Calculated properties

CH3OH(ad) on a Rh(111) slab preloaded with 1.9 acac ligands per nm², 1.57 nm² cell, acac: acetylacetonate by rev-vdW-DF2 -> shortest O-Rh distance (adsorbate O, surface Rh) 2.23 Å, r(C–H) within the adsorbate 1.10 Å, r(C–O) within the adsorbate 1.44 Å, r(O–H) within the adsorbate 1.00 Å